Computed values

## Er2RuIr (Fm-3m)
r²SCAN results
formation energy per atom: -0.77 eV atom⁻¹

## cubic BeS(110) on a cubic BAs(110) substrate
r2SCAN+rVV10 with HSE06 band edges results
valence band offset (BeS relative to BAs): -2.59 eV
conduction band offset (BeS relative to BAs): -0.265 eV

## CsCl-type HoRh(110) deposited on hexagonal Si3N4(10-10)
r2SCAN+rVV10 results
minimum interfacial distance: 2.20 Å
interface dipole: -1.55 eV

## trigonal Ti6O(0001) deposited on β-Li3Sb(111)
r2SCAN+rVV10 results
minimum interfacial distance: 2.64 Å
interface dipole: 2.04 eV

## orthorhombic NaAlF4(010) deposited on orthorhombic YF3(010)
r2SCAN+rVV10 results
W_sep: 0.396 J m-2
minimum interfacial distance: 2.19 Å
interface dipole: -0.970 eV

## C2/c SrAl4O7(100) on P312 SrGeTeO6(11-20)
r2SCAN+rVV10 with HSE06 band edges results
valence band offset (SrAl4O7 relative to SrGeTeO6): 1.76 eV
conduction band offset (SrAl4O7 relative to SrGeTeO6): 2.10 eV

## Rh3Hf/a-HfO2
r²SCAN results
remark: a learned potential made the glass; this method failed a lab check: effective work function on HfO₂
gate electrode EWF: 4.29 eV

## NaCl-type NaI(100) deposited on tetragonal Ca4As2O(001)
r2SCAN+rVV10 results
W_sep: 0.719 J m-2
minimum interfacial distance: 3.06 Å
interface dipole: 0.361 eV

## Ba3O2Te (I4/mmm)
DD-r2SCANH with spin-orbit coupling results
minimum direct energy gap less the fundamental gap with the dielectric-dependent hybrid DD-r²SCANH: 0.02 eV

## hexagonal BN(0001) on a rhombohedral RbLaO2(10-14) substrate, lattice match 2
r2SCAN+rVV10 with HSE06 band edges results
valence band offset (BN relative to RbLaO2): -2.18 eV
conduction band offset (BN relative to RbLaO2): -1.40 eV

## Fm-3m CaTe(100) on Pa-3 RuTe2(100)
r2SCAN+rVV10 with HSE06 band edges results
valence band offset (CaTe relative to RuTe2): 0.141 eV
conduction band offset (CaTe relative to RuTe2): 1.46 eV

## Pna21 ZnSiN2(100) on P63/mmc GaS(0001)
r2SCAN+rVV10 with HSE06 band edges results
valence band offset (ZnSiN2 relative to GaS): -0.730 eV
conduction band offset (ZnSiN2 relative to GaS): 1.87 eV

## orthorhombic TiSi(110) deposited on orthorhombic Ba2ZnBi2(010)
r2SCAN+rVV10 results
minimum interfacial distance: 2.90 Å
interface dipole: 1.34 eV

## hexagonal CdS(10-10) deposited on monoclinic HfO2(11-1)
r2SCAN+rVV10 results
W_sep: 0.801 J m-2
minimum interfacial distance: 2.36 Å
interface dipole: 0.628 eV

## Pm-3n Nb3Pt(110) on Pna21 MgSiN2(010), fit 2
r2SCAN+rVV10 results
minimum interfacial distance: 2.01 Å
interface dipole: 0.660 eV

## F-43m CdS(110) on Pnma Sb2Se3(100)
r2SCAN+rVV10 results
W_sep: 0.360 J m-2
minimum interfacial distance: 3.09 Å
interface dipole: 0.644 eV

## tetragonal AlGaAs2(100) [zincblende (110)] deposited on B3 BeTe(110)
r2SCAN+rVV10 results
W_sep: 1.54 J m-2
minimum interfacial distance: 2.22 Å
interface dipole: 0.0824 eV

## film of CaCu5-type ThIr5(0001) on B3 AlSb(100), lattice match 3
r2SCAN+rVV10 with HSE06 band edges results
remark: this method failed a lab check: a barrier's change between two metals on one substrate
Schottky barrier to the conduction band: 1.11 eV
Schottky barrier to the valence band: 0.445 eV

## Hf-Ni-Ru compound Hf2NiRu (Fm-3m)
r²SCAN results
maximum local magnetic moment: 0.49 μ_B
magnetization: 0.00 T
abs(P(EF)): 0.00 %
energy gain of the FM state over the most stable alternative spin configuration: -14.8 meV per magnetic atom

## Nb-W compound NbW9 (Cmmm), (010) surface plane
r²SCAN results
specific surface energy: 3.45 J m-2

## rhombohedral GeSb2Te4(0001) deposited on monoclinic In2Ge2O7(010)
r2SCAN+rVV10 results
W_sep: 0.516 J m-2
minimum interfacial distance: 2.89 Å
interface dipole: -0.778 eV

## trigonal BaZnO2(0001) deposited on cubic MgAl2O4(111)
r2SCAN+rVV10 results
W_sep: 3.14 J m-2
minimum interfacial distance: 1.74 Å
interface dipole: 1.57 eV

## cubic AlP(110) on an orthorhombic MgSiN2(010) substrate
r2SCAN+rVV10 with HSE06 band edges results
valence band offset (AlP relative to MgSiN2): 1.23 eV
conduction band offset (AlP relative to MgSiN2): -2.10 eV

## rhombohedral LiTaO3(11-20) deposited on rhombohedral Ba3W2O9(11-20)
r2SCAN+rVV10 results
W_sep: 0.755 J m-2
minimum interfacial distance: 1.97 Å
interface dipole: 2.14 eV